Relaxed structures from a DFT study of the reaction NiCl2* → NiCl* + Cl* on Si-terminated NiSi2(111) precovered with 7.8 H per nm²

They can include metastable forms and reference structures, such as a clean host or a free molecule. Learned potentials proposed many of the starting structures, and made any amorphous part.

A slab (H9Ni36Si72), relaxed in rev-vdW-DF2 with the first 54 atoms held:
117
Lattice="11.5344 0 0 -5.7672 9.9891 0 0 0 27.5" pbc="T T F"
Si 0 2.22 6
Si 3.845 2.22 6
Si 7.69 2.22 6
Si -1.922 5.55 6
Si 1.922 5.55 6
Si 5.767 5.55 6
Si -3.845 8.879 6
Si 0 8.879 6
Si 3.845 8.879 6
Ni 1.922 1.11 6.785
Ni 5.767 1.11 6.785
Ni 9.612 1.11 6.785
Ni 0 4.44 6.785
Ni 3.845 4.44 6.785
Ni 7.69 4.44 6.785
Ni -1.922 7.769 6.785
Ni 1.922 7.769 6.785
Ni 5.767 7.769 6.785
Si 0 0 7.57
Si 3.845 0 7.57
Si 7.69 0 7.57
Si -1.922 3.33 7.57
Si 1.922 3.33 7.57
Si 5.767 3.33 7.57
Si -3.845 6.659 7.57
Si 0 6.659 7.57
Si 3.845 6.659 7.57
Si 1.922 1.11 9.139
Si 5.767 1.11 9.139
Si 9.612 1.11 9.139
Si 0 4.44 9.139
Si 3.845 4.44 9.139
Si 7.69 4.44 9.139
Si -1.922 7.769 9.139
Si 1.922 7.769 9.139
Si 5.767 7.769 9.139
Ni 0 0 9.924
Ni 3.845 0 9.924
Ni 7.69 0 9.924
Ni -1.922 3.33 9.924
Ni 1.922 3.33 9.924
Ni 5.767 3.33 9.924
Ni -3.845 6.659 9.924
Ni 0 6.659 9.924
Ni 3.845 6.659 9.924
Si 0 2.22 10.709
Si 3.845 2.22 10.709
Si 7.69 2.22 10.709
Si -1.922 5.55 10.709
Si 1.922 5.55 10.709
Si 5.767 5.55 10.709
Si -3.845 8.879 10.709
Si 0 8.879 10.709
Si 3.845 8.879 10.709
Si -1.883 3.306 12.29
Si 1.956 3.325 12.272
Si 5.794 3.302 12.283
Si -3.811 6.643 12.298
Si 0.034 6.643 12.282
Si 3.887 6.64 12.263
Si -5.736 9.972 12.284
Si -1.892 9.968 12.299
Si 1.956 9.966 12.285
Ni 0.052 2.204 13.04
Ni 3.858 2.207 13.049
Ni 7.727 2.194 13.036
Ni 5.796 5.516 13.028
Ni 1.97 5.554 13.033
Ni 3.874 8.847 13.039
Ni -1.873 5.519 13.051
Ni 0.052 8.849 13.073
Ni -3.828 8.873 13.087
Si 5.799 1.097 13.773
Si 9.658 1.085 13.785
Si 0.059 4.417 13.817
Si 3.877 4.422 13.837
Si 7.729 4.413 13.779
Si -1.888 7.743 13.763
Si 5.788 7.732 13.815
Si 1.955 1.098 13.862
Si 1.972 7.75 13.861
Si 0.056 2.195 15.443
Si 5.847 5.473 15.43
Si 1.995 5.558 15.395
Si 3.894 8.841 15.437
Si 3.891 2.21 15.457
Si 7.754 2.184 15.493
Si -1.851 5.495 15.504
Si -3.818 8.842 15.543
Si 0.067 8.847 15.525
Ni 5.812 1.094 16.009
Ni 9.682 1.07 16.027
Ni 7.765 4.393 16.022
Ni -1.877 7.728 15.997
Ni 0.104 4.399 16.085
Ni 3.878 4.419 16.135
Ni 5.777 7.692 16.081
Ni 1.97 1.091 16.177
Ni 1.985 7.747 16.185
Si 7.74 0.032 16.905
Si -1.859 3.282 16.91
Si 5.845 3.294 16.901
Si 1.971 3.375 16.941
Si -3.786 6.601 16.876
Si 0.008 6.622 16.892
Si 3.958 6.59 16.931
Si -1.835 9.929 16.867
Si 5.778 9.921 16.909
H 1.972 1.849 17.643
H 2.632 7.358 17.643
H 7.69 0.051 18.408
H -1.867 3.318 18.414
H 5.861 3.278 18.405
H -3.724 6.66 18.378
H -0.069 6.68 18.392
H -5.695 9.887 18.411
H -1.828 9.876 18.369
